{"compound": "monoclinic Ba3Si2As4", "space_group": "No. 15", "system": "(010) surface plane", "method": "DFT-r2SCAN", "remark": "on (010), next to As and Ba", "barrier to splitting gaseous H2 in r2SCAN [eV]": 0.325, "barrier to splitting adsorbed H2 in r2SCAN [eV]": 0.46, "transition-state energy for splitting H2 in r2SCAN [eV]": 0.32, "energy of H2's fragments side by side in r2SCAN [eV]": 0.05}
{"compound": "NiAs-type TiSb", "space_group": "P63/mmc", "system": "(10-10) surface", "method": "DFT-r2SCAN", "remark": "on (10−10), with the saddle 0.31 eV below the gas", "barrier to splitting gaseous H2 in r2SCAN [eV]": 0}